{"compound": "intermediate of the gas-phase oxidative addition Ru(chd)(CO)2 + H2 → RuH2(chd)(CO)2", "system": "singlet, with both the old and the new bonds; chd: 1,3-cyclohexadiene", "method": "r2SCAN-D4//ωB97X-D3(BJ)", "remark": "not checked against measurements", "enthalpy at 298 K relative to the separated reactants [kJ/mol]": -67.8}
{"compound": "reaction intermediate of HfF₄ + AlH(CH₃)₂ → HfHF₃ + Al(CH₃)₂F (ligand exchange, gas phase)", "system": "spin multiplicity 1, containing both the breaking and the forming bonds", "method": "PW6B95-D3(BJ)//ωB97X-D3(BJ)", "remark": "not checked against measurements", "enthalpy at 298 K relative to the separated reactants [kJ/mol]": -122.4}
{"compound": "the reactant complex of the gas-phase reaction Ru(chd)(CO)2 + cyclo[NHSiH2NHSiH2] → RuH(cyclo[NSiH2NHSiH2])(chd)(CO)2", "system": "singlet; second reactant: a molecular model of a silazane ring of two Si; surface modeled: silicon nitride; chd: 1,3-cyclohexadiene", "method": "r2SCAN-D4//ωB97X-D3(BJ)", "remark": "not checked against measurements; a structure keeps a stray imaginary mode", "enthalpy at 298 K relative to the separated reactants [kJ/mol]": -122.2}
{"compound": "reactant complex of the gas-phase abstraction Ir(MeCp)(chd) + NH2 → Ir(cyclo[C(CH2)CHCHCHCH])(chd) + NH3", "system": "doublet; chd: 1,3-cyclohexadiene", "method": "PBE0-D3(BJ)//ωB97X-D3(BJ)", "remark": "not checked against measurements", "enthalpy at 298 K relative to the separated reactants [kJ/mol]": -10.0}
{"compound": "the reactant complex of the gas-phase oxidative addition Rh(Me-amd)(CO)2 + HCl → RhH(Me-amd)Cl(CO)2", "system": "singlet; Me-amd: N,N'-dimethylacetamidinate", "method": "ωB97M-V//ωB97X-D3(BJ)", "remark": "not checked against measurements", "enthalpy at 298 K relative to the separated reactants [kJ/mol]": -27.0}
{"compound": "reactant complex of the gas-phase ligand exchange WH2Cp2 + Al(CH3)2Cl → WHCp2Cl + AlH(CH3)2", "system": "singlet spin state", "method": "ωB97M-V//ωB97X-D3(BJ)", "remark": "not checked against measurements", "enthalpy at 298 K relative to the separated reactants [kJ/mol]": -90.2}
{"compound": "intermediate of the gas-phase ligand exchange Ru(C2H5)Cp(CO)2 + AlH3 → RuH(C2H5)(CO)2 + AlH2Cp", "system": "spin multiplicity 1, containing both the breaking and the forming bonds", "method": "PBE0-D3(BJ)//ωB97X-D3(BJ)", "remark": "not checked against measurements", "enthalpy at 298 K relative to the separated reactants [kJ/mol]": -78.8}
{"compound": "reactant complex for Al(CH₃)₃ + Si(OCH₃)(OSiH₃)₃ → Al(OSi(OSiH₃)₃)(CH₃)₂ + C₂H₆ in the gas phase", "system": "singlet; second reactant: a molecular model of a methoxy group; surface modeled: silica", "method": "PW6B95-D3(BJ)//ωB97X-D3(BJ)", "remark": "not checked against measurements", "enthalpy at 298 K relative to the separated reactants [kJ/mol]": -82.2}
{"compound": "the product complex of the gas-phase ligand exchange NbF5 + Al(CH3)2Cl → NbClF4 + Al(CH3)2F", "system": "singlet", "method": "PW6B95-D3(BJ)//ωB97X-D3(BJ)", "remark": "not checked against measurements", "enthalpy at 298 K relative to the separated reactants [kJ/mol]": -133.4}
{"compound": "reactant complex for HN(CH₃)₂ + cyclo[NHSiH₂NHSiH₂] → CH₃N(CH₃)SiH₂NHSiH₂NH₂ in the gas phase", "system": "singlet; second reactant: a molecular model of a silazane ring of two Si; surface modeled: silicon nitride", "method": "PBE0-D3(BJ)//ωB97X-D3(BJ)", "remark": "not checked against measurements; a structure keeps a stray imaginary mode", "enthalpy at 298 K relative to the separated reactants [kJ/mol]": -34.2}
{"compound": "pre-reaction complex for the gas-phase abstraction reaction AlCl₃ + CH₃ → AlCl₂ + CH₃Cl", "system": "2S+1 = 2", "method": "PW6B95-D3(BJ)//ωB97X-D3(BJ)", "remark": "not checked against measurements", "enthalpy at 298 K relative to the separated reactants [kJ/mol]": -48.1}
{"compound": "post-reaction complex of the silylation Nb(CH₃O)₅ + Si₂H₆ → Nb(CH₃O)₄(SiH₃) + SiH₃OCH₃ in the gas phase", "system": "singlet spin state", "method": "PBE0-D3(BJ)//ωB97X-D3(BJ)", "remark": "not checked against measurements", "enthalpy at 298 K relative to the separated reactants [kJ/mol]": -6.4}